DFT results

crystal	case	functional	remark	result
4H-SiC	Ag(Si), polytype 4H, site Si(h), charge state 0, 3 unpaired e⁻, defect conc. 1E20/cm³	HSE06 (partly with r2SCAN force constants) + T-matrix and Boltzmann transport	the same calculation in r2SCAN missed its lab check; leaves out scattering by the defect's spin or reorientation; from a small supercell, whose images affect the defect strongly	average phonon-defect scattering rate at 2 THz 1.6 ns⁻¹; average phonon-defect scattering rate at 3 THz 36 ns⁻¹; average phonon-defect scattering rate at 4 THz 630 ns⁻¹; average phonon-defect scattering rate at 6 THz 53 ns⁻¹; average phonon-defect scattering rate at 8 THz 74 ns⁻¹; average phonon-defect scattering rate at 12 THz 100 ns⁻¹
monoclinic Ga2O3	Hf(Ga), octahedrally coordinated Ga site, q = +1, defect density 1e20 cm⁻³, without phonon-carrier scattering	r2SCAN + T-matrix and Boltzmann transport	this method missed its lab check on dopants that give free carriers; the defect's scattering is probably a little low	average phonon-defect scattering rate at 1.5 THz 3.3 ns⁻¹; average phonon-defect scattering rate at 2 THz 31 ns⁻¹; average phonon-defect scattering rate at 3 THz 97 ns⁻¹; average phonon-defect scattering rate at 4 THz 73 ns⁻¹; average phonon-defect scattering rate at 6 THz 45 ns⁻¹